Calculated properties

With rev-vdW-DF2, we obtain for rhombohedral Bi₂S₂Se (space group R-3m, rhombohedral) (remark: without LO-TO splitting) a highest-frequency Γ mode without LO–TO splitting of 248 cm-1.
With PET-OMat-S (machine-learned potential), we obtain for TaMnNi6 (space group P4/mmm) (remark: without LO-TO splitting) a highest-frequency Γ mode without LO–TO splitting of 265 cm-1.